Simulation summary

| formula | symmetry | case | method | E_surf [J/m^2] |
|---|---|---|---|---|
| Zr8C7Sb2 | P-3m1 | (0001) surface | PBEsol | 0.1 |
| Li6TlSn8Br24 | P-1 | (100) surface | r2SCAN | 0.1 |